First-principles data

When Sb_Zn in B4 zinc oxide (q = +3) is calculated with r2SCAN, the Bader charge of one Zn atom 5.4 Å from the defect center is 1.23 e.

When a nearest-neighbor Al_Ga–Va_Zn pair in monoclinic InGaZnO4 (IGZO) (space group P2/m) (-2 charge state, Ga and Zn arranged in ordered rows) is calculated with r2SCAN, the Bader charge of one Zn atom 2.8 Å from the defect center is 1.33 e, the Bader charge of one O atom 3.1 Å from the defect center is -1.29 e, the Bader charge of one O atom 3.4 Å from the defect center is -1.44 e, the Bader charge of one Ga atom 3.5 Å from the defect center is 1.93 e, the Bader charge of one Zn atom 3.6 Å from the defect center is 1.32 e and the Bader charge of one O atom 3.6 Å from the defect center is -1.27 e.